First-principles data

r²SCAN run on Ti5ZnAl3 (space group P63/mcm) finished: mean field temperature = 122 K, magnon bandwidth = 218 meV, fastest magnon speed = 23 km/s
r²SCAN run on FrCr3Se3 (space group P63/m) finished: mean field temperature = 890 K, fastest magnon speed = 66 km/s
r2SCAN+U run on LiEu₄(CN₂)₃I₃ (space group #194) finished: mean field temperature = 10 K, Curie Weiss temperature = 10 K, magnon bandwidth = 1.2 meV
r2SCAN+U run on EuMgRuH₆ (space group #216) finished: mean field temperature = 18 K, Curie Weiss temperature = 18 K